Calculated properties

Task: estimate the DFT (LDA) result for In4Bi (space group P-3m1, #164) (uniaxial strain ε = +1.6% along [1-100]).
Answer: volume 26.4 Å³/atom